* beta-Ga2O3 (C2/m), vacancy of Ga next to a vacancy of O, charge 0, spin 1/2, on the Ga site with 4 O at a mean 1.84 Å and the O site with 3 Ga at a mean 1.91 Å, about Cs symmetry, nucleus: Ga with 6 O at 1.96 to 2.03 Å, part of the defect, 3.67 Å from the atom with the most spin: DFT-HSE06 e²qQ/h for ⁶⁹Ga 18.7 MHz, η 0.47, Voronoi atomic spin population ρ 0.000 electrons